Compound; Symmetry; Case; expt.; Functional; Calculated min. direct gap [eV]
WMoSe2Te2; P3m1; +1.5% uniaxial strain along [11-20], other dimensions held; -; HSE; 1.518
silver bromide; #216; -; AgBr (phase not stated): smallest direct gap 4.44 eV (4.2 K, exciton peak plus binding energy, optical absorption); PBE0; 2.679
SnZrSr2O6; #83; -; -; GGA-PBEsol; 3.820
lead diselenite; #14; -1% [010] uniaxial strain; -; HSE06@PBE; 4.542
pyrochlore lutetium titanate; #227; -; -; GGA-PBE; 2.562
ordered Ca0.5Sr0.5ZrO3; #123; -; -; mBJ; 4.734
ordered Cd0.5Hg0.5S; #8; +1% uniaxial deformation along [100], cell otherwise fixed; -; r²SCAN; 0.616
WS2; -; sheet; -; HSE06@PBE; 2.337